When a (100)-oriented surface of Ca2ZnO3 in Immm (9.7 Å film) is calculated with HSE, the EA is 1.72 eV.
We ran HSE on a (110)-oriented surface of ordered Rb0.5K0.5Au in Amm2 (10.0 Å film) and found that its EA is 2.39 eV.
When a slab cut parallel to the (0001) plane of MgAg3 (about 7 Å thick, with Cu for the outermost Ag) is calculated with BLYP, the theoretical band gap is 0.00 eV.
When an Al-for-Si substitution (AlSi) (site 10 of 10) in Sn2Si5 in P1 (1 in 20) is calculated with r²SCAN, the energy of substitution is 0.21 eV.
When a (100)-oriented surface of CuIrS2 in P21/m (11.8 Å film) is calculated with HSE12, the ionization potential (IP) is 6.08 eV.
We ran SevenNet-0 (machine-learned potential) on Nb2Pd3 in Fmmm and found that its atomic volume is 16.4 Å^3/atom.
When neutral Ar in an interstitial position (Ar_i) in gallium(III) oxide in P63/mmc (40-atom cell) is calculated with HSEsol, the theoretical largest energy gap near the Fermi level is 2.963 eV and the theoretical gap between the highest occupied and lowest unoccupied levels is 2.963 eV. Measurements on undoped Ga2O3 (C2/m) find a band gap of 4.8 eV.
We ran LDA on a F-for-O substitution (FO) in SrCu7O12 in Im-3 (1 in 24) and found that its D(E) averaged from about 0.4 eV below to about 0.4 eV above EF is 0.624 states/eV per atom.